First-principles data

1. Mg2ScAu2Ga2 (space group R-3m): PET-OMat-S (machine-learned potential) bulk modulus B0 78 GPa